Calculations on Ga2GeMgN4 in I-4 (+3% (110) biaxial strain, out-of-plane dimension fixed) with PBEsol yield an energy relative to the unstrained cell of 25.99 meV/atom and a mean in-plane stress, positive in tension of 11.29 GPa. Calculations on Ge3Si in P-6m2 (uniaxially strained by +2% along [0001]) with PBE yield an energy relative to the unstrained cell of 4.120 meV/atom and a uniaxial stress, positive in tension of 2.840 GPa. With PET-MAD-S 1.6+D3(BJ) (machine-learned potential), we obtain for Cd2Hg2SeTe3 in R3m (biaxial ε_∥ = -0.75%, (0001) plane) an energy relative to the unstrained cell of 0.837 meV/atom and a mean in-plane stress, positive in tension of -0.547 GPa. With SevenNet-0 (machine-learned potential), we obtain for MnNi6Pt in Fm-3m (+2.4% (111) biaxial strain, out-of-plane dimension fixed) an energy relative to the unstrained cell of 17.45 meV/atom and a mean in-plane stress, positive in tension of 9.418 GPa. Calculations on SiGe in Pm (-2% uniaxial strain along [001]) with PBEsol yield an energy relative to the unstrained cell of 3.846 meV/atom and a uniaxial stress, positive in tension of -2.822 GPa. With PBE, we obtain for cubic O3SrTi (uniaxially strained by +2% along [001]) an energy relative to the unstrained cell of 3.608 meV/atom and a uniaxial stress, positive in tension of 4.851 GPa. Calculations on V4CN3 in Pm-3m (-3.6% uniaxial strain along [001]) with GFN1-xTB (tight binding) yield an energy relative to the unstrained cell of 8.846 meV/atom and a uniaxial stress, positive in tension of -10.84 GPa. Calculations on HfO8TiZr2 in P-42m (uniaxially strained by -1% along [001]) with LDA yield an energy relative to the unstrained cell of 1.180 meV/atom and a uniaxial stress, positive in tension of -3.644 GPa. Calculations on Al2GaO6Sc in R3 (uniaxially strained by +0.5% along [0001]) with MACE-MPA-0 (machine-learned potential) yield an energy relative to the unstrained cell of 0.187 meV/atom and a uniaxial stress, positive in tension of 1.225 GPa. Calculations on CN3Ti4 in C2/m (uniaxially strained by +1.6% along [100]) with GFN1-xTB (tight binding) yield an energy relative to the unstrained cell of 2.476 meV/atom and a uniaxial stress, positive in tension of 4.650 GPa. With Stillinger-Weber (force field), we obtain for a free-standing 2D crystal of Mo3SSe5 (isotropic in-plane strain of -0.75%) an energy relative to the unstrained cell of 1.474 meV/atom and a mean in-plane stress, positive in tension of -1.031 N/m. Calculations on LiMn3NaO6 in C2 (uniaxially strained by +1% along [100]) with CHGNet 0.3.0 (machine-learned potential) yield an energy relative to the unstrained cell of 0.416 meV/atom and a uniaxial stress, positive in tension of 1.231 GPa. Calculations on CoCuNi in I4mm (+2% (100) biaxial strain, out-of-plane dimension fixed) with PBEsol (remark: doubtful) yield an energy relative to the unstrained cell of 11.98 meV/atom. Calculations on Co2NiSi6 in P-3m1 (-3.6% (0001) biaxial strain, out-of-plane dimension fixed) with SevenNet-0 (machine-learned potential) yield an energy relative to the unstrained cell of 37.33 meV/atom and a mean in-plane stress, positive in tension of -14.31 GPa. With PBEsol, we obtain for CaIn2Si2 in P4mm (+3% (001) biaxial strain, out-of-plane dimension fixed) an energy relative to the unstrained cell of 14.94 meV/atom and a mean in-plane stress, positive in tension of 2.959 GPa. With MACE-MPA-0 (machine-learned potential), we obtain for Ba2O9SrTi3 in Cmmm ([100] axis strained by +2.4%, remaining dimensions unchanged) an energy relative to the unstrained cell of 6.988 meV/atom and a uniaxial stress, positive in tension of 7.064 GPa. With PBE, we obtain for InN3Sc2 in I4/mmm (biaxial ε_∥ = -0.5%, (001) plane) an energy relative to the unstrained cell of 0.750 meV/atom and a mean in-plane stress, positive in tension of -1.822 GPa. Calculations on HfS4Zr in P-3m1 (biaxial ε_∥ = +1.6%, (0001) plane) with MACE-MPA-0+D3(BJ) (machine-learned potential) yield an energy relative to the unstrained cell of 6.106 meV/atom and a mean in-plane stress, positive in tension of 2.687 GPa. With Tersoff (force field), we obtain for Ge5Si3 in Pmm2 (biaxial ε_∥ = -0.75%, (100) plane) an energy relative to the unstrained cell of 1.440 meV/atom and a mean in-plane stress, positive in tension of -1.446 GPa. Calculations on N3Nb2Ta in Cm (biaxial ε_∥ = +1.5%, (001) plane) with PBE yield an energy relative to the unstrained cell of 9.653 meV/atom and a mean in-plane stress, positive in tension of 9.437 GPa. Calculations on CdP2Sn in R3m (uniaxially strained by -1.6% along [1-100]) with PET-MAD-S 1.6 (machine-learned potential) yield an energy relative to the unstrained cell of 1.263 meV/atom and a uniaxial stress, positive in tension of -0.965 GPa. Calculations on GeSi13 in Cm (-4.5% (001) biaxial strain, out-of-plane dimension fixed) with Tersoff (force field) yield an energy relative to the unstrained cell of 63.70 meV/atom and a mean in-plane stress, positive in tension of -12.30 GPa. Calculations on Cu2In2S3Se in C2 (-1.5% (001) biaxial strain, out-of-plane dimension fixed) with SevenNet-l3i5 (machine-learned potential) yield an energy relative to the unstrained cell of 4.540 meV/atom and a mean in-plane stress, positive in tension of -2.215 GPa. With MACE-MPA-0 (machine-learned potential), we obtain for Ag2Sn2SrZr in R3m (biaxial ε_∥ = -0.8%, (0001) plane) an energy relative to the unstrained cell of 1.040 meV/atom and a mean in-plane stress, positive in tension of -0.799 GPa.